DFT results

With PBEsol, we obtain for Cd3PbSSe2Te (space group Cm, monoclinic) an ε∞ (isotropic average) of 8.636 and a n∞ (orientational average) of 2.939.
Calculations on BiLi2S4Sb (space group P2/m, monoclinic) with LDA (remark: doubtful) yield an ε∞ (isotropic average) of 10.65 and a n∞ (orientational average) of 3.263.
With PBEsol, we obtain for As3SbSi2Zn2 (space group C2, monoclinic) (remark: doubtful) an ε∞ (isotropic average) of 14.48 and a n∞ (orientational average) of 3.805.
With r²SCAN, we obtain for F4O3SeY4 (space group I4mm, tetragonal) an ε∞ (isotropic average) of 4.327, a n∞ (orientational average) of 2.080 and an extraordinary minus ordinary refractive index of -0.154.
With r²SCAN, we obtain for lanthanum sesquioxide (La2O3) (space group Pbcn, orthorhombic) an ε∞ (isotropic average) of 4.289 and a n∞ (orientational average) of 2.071. Measurements on La2O3 (P-3m1) find an electronic permittivity of 4 (refractive index squared) and a refractive index of 1.89 (at 2000 nm).
With r²SCAN, we obtain for Ga2S2Te (space group Cc) an ε∞ (isotropic average) of 6.325 and a n∞ (orientational average) of 2.515.
Calculations on BaCaO6ScTa (space group F-43m, cubic) with LDA yield an ε∞ (isotropic average) of 4.936, a n∞ (orientational average) of 2.222 and an extraordinary minus ordinary refractive index of 0.000.
Calculations on Br5HfIRb2 (space group I4mm, tetragonal) with r2SCAN+D3(BJ) yield an ε∞ (isotropic average) of 3.373, a n∞ (orientational average) of 1.837 and an extraordinary minus ordinary refractive index of 0.036.
Calculations on HfLaO6Sb (space group P312, trigonal) with AM05 yield an ε∞ (isotropic average) of 4.057, a n∞ (orientational average) of 2.014 and an extraordinary minus ordinary refractive index of -0.131.
With r²SCAN, we obtain for AsCa5P7 (space group Cm, monoclinic) an ε∞ (isotropic average) of 8.530 and a n∞ (orientational average) of 2.921.
With r²SCAN, we obtain for F5KNaORbTi (space group Imm2, orthorhombic) an ε∞ (isotropic average) of 2.268 and a n∞ (orientational average) of 1.506.
With r²SCAN, we obtain for Al3As3GaSb (space group Pmm2, orthorhombic) (remark: doubtful) an ε∞ (isotropic average) of 9.580 and a n∞ (orientational average) of 3.095.